First-principles data

Fr2WBr6 in Fm-3m, #225 was studied in r2SCAN, where its heat of formation equals -1.32 eV/atom.